Q: What does DFT-r2SCAN give for tetragonal Y2NbMnSi2 in No. 115?
A: The d ln M/d ln V is 0.80 and the bulk modulus (K) is 93.3 GPa.

Q: What does r²SCAN+U give for orthorhombic SnTaV2O8 in No. 65?
A: The d ln M/d ln V is 0.56 and the bulk modulus (K) is 232 GPa.